Calculated properties

m-zirconium dioxide, S substituting for O, charge +1, spin 1/2, on the O site with 3 Zr at a mean 2.09 Å, about C1 symmetry, nucleus: O with 3 Zr at 2.07 to 2.17 Å, 3.03 Å from the atom with the most spin by HSE (remark: this charge is never the stable one) → principal component of A(¹⁷O) with the smallest absolute value -2.18 MHz, intermediate-magnitude principal value of the ¹⁷O hyperfine tensor -2.25 MHz, ¹⁷O principal hyperfine coupling constant (largest in magnitude) -14.0 MHz, A_iso^core(¹⁷O) 3.08 MHz
β-Si3N4(0001) with 6.0 OH and 6.0 NH per nm², band of the N-H stretch of hydrogen-bonded NH bonded to two Si (one mode per cell) at the reacting site after the step O-H* + HfCl4 → O-HfCl3* + HCl, 1.5 nm² cell by rev-vdW-DF2 (remark: such values missed their lab check in r2SCAN+rVV10; the product may have lower forms) → harm. freq. 3386 cm^-1
molybdenum phosphide (MoP) in #187, freestanding 3.02 nm thick membrane with (0001) surface orientation, made, 19-atomic-layer slab, Mo termination on both surfaces, ordered O overlayer adsorbed on the upper one at a coverage of 5.5 atoms/nm², 300 K, current ∥ [11-20], atomic-sphere projection by r²SCAN → percentage of ballistic conductance due to states more than 75% localized within 5 Å of the surface 9 %
SiCl4 adsorbed on the Si-terminated (111) face of NiSi2 after preadsorption of 5.2 CH2CHCH2 species per nm², 1.15 nm² surface supercell by rev-vdW-DF2 (remark: the surface itself rearranges; the layer has a lower arrangement that the search missed; the search may have missed a lower arrangement of the layer) → intra-adsorbate Cl–Si bond length 2.04 angstrom
o-hafnia in #29, Y substituting for Hf, charge 0, spin 1/2, about C1 symmetry, nucleus: Y with 7 O at 2.15 to 2.43 Å, part of the defect, 4.67 Å from the atom with the most spin by HSE (remark: a lower, rearranged state exists; the defect's images may have set the spin's place; the electron may be partly the host's own) → site spin magnetisation (Voronoi-cell integration) 0.004 electrons, p-orbital spin population in the atom's PAW sphere 0.006 electrons, Nd↑ − Nd↓ in the atom's PAW sphere 0.001 electrons, Nf↑ − Nf↓ in the atom's PAW sphere 0.002 electrons
α-cristobalite SiO2(101) slab with single (Q3) silanols at a coverage of 4.9 nm⁻², S atom (in CoHS; bonded to H and Co; accepting an H bond from O) of the adsorbed product of the step O-Co(C5H5)* + H2S → O-Co(SH)* + CpH (earlier: CoCp2 binds at O-H and loses Cp as CpH), adsorbed at a surface density of 0.61 × 10¹⁴ per cm² by r2SCAN ΔSCF on r2SCAN+rVV10 geometries (remark: its lab check passed, but had no case like this; the product may have lower forms) → binding energy Eb of the sulfur 2p3/2 level with respect to the vacuum level of the surface without adsorbates (calibrated to one measured line) 167.87 eV
gaseous ZnCl(NEtMe), name: chloro(ethylmethylamido)zinc by binary-encounter-Bethe (BEB) theory on G0W0 levels//ωB97X-D3(BJ) (remark: not checked against measurements) → σ_ion (total, electron impact, 10 eV) 0.285 Å², σ_ion (total, electron impact, 12 eV) 0.739 Å², σ_ion (total, electron impact, 15 eV) 2.50 Å², σ_ion (total, electron impact, 20 eV) 6.17 Å², σ_ion (total, electron impact, 30 eV) 11.6 Å², σ_ion (total, electron impact, 50 eV) 16.2 Å²
8-formula-unit SrTiO3 perovskite supercell with 4 Ca substituted for Sr and 4 Hf for Ti, stress-free P1 structure, one SQS configuration, axes of the pseudocubic cell with a ≤ b ≤ c by GGA-PBEsol (remark: not checked against measurements; the perovskite cell's tilts and polarity may come from its cation order) → avg. ∠M–X–M (X = anion linking MX₆ octahedra) 155.3 deg, max(abs(α − 90°), abs(β − 90°), abs(γ − 90°)) 0.7 deg
HfN in Fm-3m, Mg migration by the vacancy mechanism, on Hf's site, paired with a vacancy of Hf by r²SCAN → Q_Bader(Mg), lowest-energy state 1.72 e, Mg magnetic moment in the lowest-energy configuration 0 Bohr magnetons, ground-state relaxation volume -5.2 Å^3, minimum Mg-N distance in the ground state 2.16 angstrom
zinc blende gallium phosphide in #216, Pt substituting for Ga, ground-state structure at each charge state q by r²SCAN (remark: the spin is unsure; not checked against measurements) → ΔV_rel (q = -1, EF = EV) -2.9 Å^3, relaxation volume in charge state -1 with the Fermi level at the conduction band minimum 0.1 Å^3, minimum dE_f/dε over defect orientations for biaxial tensile strain in the (001) plane, q = -1, EF at the VBM -132 meV/%, (dE_f/dε_∥)_max over orientations, (001) biaxial strain, tension positive, q = -1, EF = E_VBM 94 meV/%, rate of change of the formation energy with uniaxial-stress tensile strain along [110], q = -1, Fermi energy at the valence band edge, lowest value over orientations -65 meV/%, max. dE_f/dε over orientations (uniaxial stress ∥ [110], tensile ε > 0, q = -1, EF = E_VBM) 46 meV/%
a-In-Zn-O (cation ratio In:Zn = 5:1), In atom (bonded to 7 O at 2.10 to 2.55 Å), melt-quench model no. 3, without defects by r2SCAN with semicore states (remark: such values missed their lab check, which had only other elements; a learned potential made the glass) → ¹¹⁵In NMR quadrupolar coupling parameter C_Q 177 MHz
cleavage of the Si–O bond of a Si(OH)2-O unit in the ring cluster Si(OH)2O(SiH2O)4 (modelling SiO2) by H3PO4 in the presence of H3O⁺ in aqueous solution, 3 extra explicit H2O, [preassociated etchant] = 1 M, associative mechanism by LC-ωPBE-D3(BJ)/SMD//B3LYP-D4 (remark: this method missed its lab check) → activation free energy at 25 °C (largest rise from the reactants or any earlier minimum) 62.6 kJ mol⁻¹, decadic logarithm of the Eyring–Polanyi rate per bond in s⁻¹ at 25 °C with the pre-formed etchant complex at 1 mol dm⁻³ 1.8
F at the Σ11 (113)[1-10] STGB of Al (fcc), 1.08 at/nm² of solute by RPBE (remark: the same calculation in r2SCAN missed its lab check) → energy change on moving the solute from its most stable bulk Al site to the most stable segregation site (negative if bound) -0.45 eV
hafnon (hafnium silicate), Mn substituting for Hf, charge +2, spin 5/2, about Cs symmetry, nucleus: O with 1 Si at 1.66 Å, 1 Mn at 1.85 Å and 1 Hf at 2.21 Å, 1.85 Å from the atom with the most spin by HSE (remark: the sign means little, as η is near 1) → e²qQ/h for ¹⁷O 5.82 MHz, asymmetry of the EFG tensor 0.91
CN/Rh(100), 1.16 nm² surface supercell by RPBE//rev-vdW-DF2 (remark: lies above a mixture of thinner and denser layers in rev-vdW-DF2) → coverage-dependent average formation energy per adsorbate, θ = 7.7 nm⁻², relative to CH4, NH3 and H2 in the gas phase 2.67 eV, coverage-dependent average formation energy per adsorbate, θ = 11.2 nm⁻², relative to CH4, NH3 and H2 in the gas phase 3.35 eV, coverage-dependent average formation energy per adsorbate, θ = 12.0 nm⁻², relative to CH4, NH3 and H2 in the gas phase 3.52 eV
bare Mo(110), Ti atom (bonded to 4 F, and to Mo of the surface) of intact adsorbed TiF4, coverage 0.89 per nm² by r2SCAN ΔSCF on r2SCAN+rVV10 geometries (remark: not checked against measurements; less sure for a transition metal in a compound) → EB(Ti 2p3/2) + Φ(adsorbate-free surface) − EB(Ti 2p3/2 of Ti bonded to 4 F in gas-phase TiF4) -7.27 eV, initial-state Ti 2p3/2 binding energy shift (vs. Ti bound to 4 F in gaseous TiF4, work function of the adsorbate-free surface added) -1.97 eV, final-state (FS) term of the Ti 2p3/2 CLS (ref. Ti bound to 4 F in TiF4 gas, adsorbate-free surface WF added) -5.30 eV
rock-salt Al0.75Sc0.25N co-doped with 2.08 at.% Zn and 2.08 at.% Hf (cation basis), unstressed, disorder represented by a single Al34Sc12HfZnN48 quasirandom cell by r2SCAN+rVV10 → effective number of nearest neighbors of Hf 5.9, mean interatomic distance from Hf to its bonded neighbors 2.130 angstrom, effective number of nearest neighbors of N 5.8, mean interatomic distance from N to its bonded neighbors 2.084 angstrom
gas-phase ligand exchange SnCl2 + Al(N(CH3)2)3 → Sn(N(CH3)2)Cl + Al(N(CH3)2)2Cl by ωB97X-D3(BJ) → S(products) − S(reactants) at 298 K and 1 bar 15.0 J/(mol K), ZPE contribution to the enthalpy of reaction 1.5 kJ mol⁻¹
low-density non-crystalline InGaZnO4 (mass density 5.53 g/cm³), In atom (neighbours O at 2.08, 2.13 and 2.26 Å; H at 1.69 Å; nearest metal Ga at 3.37 Å; 1.69 Å from the defect) at an O vacancy with one H 2.7 Å away (charge -1; as H on metal; the missing O was bonded to 2 In and 1 Zn; the metals nearest to the vacant site are Zn at 1.7 Å, In at 1.7 Å, In at 2.3 Å, Zn at 3.2 Å and In at 3.3 Å) by LAK ΔSCF on r2SCAN geometries (remark: not checked against measurements; a learned potential made the glass; metals trap two of the electrons, and in HSE06 such forms are almost never as stable as charge +1; without the cell's charged background, about 0.2 eV higher per unit of positive charge) → XPS chemical shift ΔEb of the In 3d level relative to its mean in the defect-free film -0.05 eV
Mn interstitial in hydrogenated amorphous silicon nitride (a-SiN:H, 20 at.% H), EF = Eg/2 above the VBM by HSE06 on r2SCAN geometries (remark: not checked against measurements; the glass is a bond-switching model; no lower charge was tried; the guest binds to a flaw of the glass in some cells) → energetically favoured charge state 0.00 e
Ge on Si's site near the interface of SiO2 on Si0.75Ge0.25(001) strained to Si, 3.3 Å into the amorphous SiO2 from interface 2, at a site bonded to 4 O, Fermi level at the VBM of Si0.75Ge0.25, against Ge and Si by r²SCAN (remark: one site in one model; not checked against measurements) → ΔEf, charge state 0 3.77 eV
Al(N(CH3)2)2Cp adsorbed on NiAl(100) with Al termination by optB88-vdW//rev-vdW-DF2 (remark: the same calculation in rev-vdW-DF2 missed its lab check; an adsorbate's ring lies on the surface, and has nearly left its metal) → E_form vs. Al(N(CH3)2)2Cp(g) -4.40 eV, formation energy relative to Al(s), CH4(g), NH3(g) and H2(g) 4.51 eV
conversion of [Hf(C2H3O2)(OH)5]²⁻ and C2H4O2 to [Hf(C2H3O2)2(OH)4]²⁻ and H2O in the aqueous phase, ligand, in any protonation state: acetate by ωB97M-V/SMD//B3LYP-D4 with 12 explicit outer waters plus a DLPNO-CCSD(T) correction found without them (remark: not checked against measurements, and ωB97M-V/SMD's mean absolute error on binding constants is 2.5 log units) → log K at 25 °C 4.7
the aqueous conversion of [Co(C2H5O7P2)(H2O)3] (octahedral, quintet, ligand bound by 1 alcohol O and 2 phosphoryl O, protonated at phosphoryl O ×2) to [Co(C2H5O7P2)(H2O)3] (octahedral, singlet, ligand bound by 1 alcohol O and 2 phosphoryl O, protonated at phosphoryl O ×2), ligand, in any protonation state: 1-hydroxyethane-1,1-diphosphonate by ωB97M-V/SMD//B3LYP-D4 with no outer waters (remark: not checked against measurements; a ligand is largely a radical, so the oxidation state is only formal) → change in standard Gibbs free energy at 25 °C 8.8 kJ mol⁻¹
4H-SiC in P63mc, vanadium (V, which isn't a vacancy) on Si's site next to a vacancy of C, 4H polytype, charge -2, spin 1/2, on the hexagonal site of C and the quasi-cubic site of Si, about Cs symmetry, nucleus: V with 3 C at 2.12 to 2.26 Å and 3 Si at 2.49 to 2.59 Å, part of the defect and with the most spin by PBEsol on HSE06 geometries → site spin magnetisation (Voronoi-cell integration) 0.939 electrons
Co diffusion along the symmetric tilt grain boundary of hcp Ru with boundary plane (10-12) and tilt axis [1-210] by GGA-PBEsol (remark: the same calculation in r2SCAN missed its lab check; may depend on the cell's width) → Em^[10-1-1] (Co interstitial/interstitialcy) 2.88 eV
the aqueous cleavage of the Ti-O bond of Ti(OSiH3)2(OH)-OSiH3 (a cluster model of a silicate of Ti) by F⁻, 3 further explicit waters, etchant at 1 mol/L, a path on which the metal first binds the new group by ωB97M-V/SMD//B3LYP-D4 (remark: this method missed its lab check; includes the metal's uptake of water; the metal may hold too few waters; forms with a further bridge, which can be much lower, were left out) → electronic energy of the pre-reaction complex with respect to the separated reactants -69.9 kJ mol⁻¹, electronic energy of the first transition state (Ti-F bond formation) relative to the separated reactants -43.7 kJ mol⁻¹, ΔE_elec(separated reactants → IM1, bond unbroken, new metal-bound group other than H2O) -102.7 kJ mol⁻¹, Eel(TS2, H transfer) − Eel(separated reactants) -61.7 kJ mol⁻¹, electronic energy of the second intermediate (bond intact, new non-water ligand on the metal) relative to separated reactants -81.5 kJ mol⁻¹, product complex (PC) electronic energy relative to infinitely separated reactants -83.6 kJ mol⁻¹
tetragonal rutile tin dioxide, Mg at an interstitial site, charge state +2 by r2SCAN + T-matrix (remark: not checked against measurements; the defect's scattering is probably a little low; a charged defect's resonance can depend on the cell's size) → f_res,min from the phonon scattering phase shifts, sharp or broad resonance 3.0 THz
β-ZrF4(100) with one ZrF4 adunit, reaction Zr(OH)3* + F* + H2O(g) → Zr(OH)4* + HF(g) at the added Zr atom (originally bonded to 6 F), surface unit cell of 1.54 nm² by HSE06-D3(BJ)//r2SCAN+rVV10 (remark: not checked against measurements) → ligand uptake energy (negative = exothermic) 0.26 eV
gas-phase ligand exchange Ta(N(CH3)2)5 + AlH(CH3)2 → TaH(N(CH3)2)4 + Al(N(CH3)2)(CH3)2 by ωB97X-D3(BJ) → Ta-H distance (new bond, first product) 1.78 angstrom, Mayer bond order (MBO) of the newly formed Ta–H bond in the first product 0.99, Hirshfeld charge q(Ta) in the first product 0.65 e, Al-N bond length in the second product (bond formed by the reaction) 1.78 angstrom, Mayer bond order between the newly bonded Al and N atoms in the second product 1.14, Hirshfeld atomic charge of Al in the second reaction product 0.57 e
zinc blende Si0.5Ge0.5 in #216, Ir substituting for Si, an ordered alloy, charge 0, spin 1/2, about C3v symmetry, nucleus: Ge with 4 Si at 2.40 Å, 5.99 Å from the atom with the most spin, mean of 3 alike by r2SCAN on HSE06 geometries → site spin magnetisation (Voronoi-cell integration) 0.022 electrons
zinc-blende SiC (3C, F-43m) with 3.12% Se substitution on the Si sublattice (1.5×10²¹ dopants/cm³), neutral dopant in a -43m configuration, repeated periodically, cell clamped at the dopant-free r2SCAN lattice, SO coupling ignored by HSE06 on r2SCAN geometries (remark: not checked against measurements; another form is close in energy, and other methods may prefer it) → fraction of spectral weight remaining in the unfolded band at the Fermi surface (FS) 69 %, proportion of the band's wavefunction weight on Se sites at E = EF 15 %, projection of the pristine host band onto the atom the dopant replaces, at the Fermi surface 2.2 %